compound  space group  system  method  work function [eV]
WRh3  Pmmn  (001) surface, 9.5 Å film  r²SCAN+D3(BJ)+SOC  4.95
triclinic Au8 Ga2 Sc1  P-1  (010) slab, 9.8 Å slab  DFT (r2SCAN)  4.92
B2 ScIr  -  (110) slab, 11.3 Å slab  rVV10  4.44
Ca2BeN2  I4/mmm  (100) surface, 7.0 Å film  hybrid DFT (HSE06)  2.67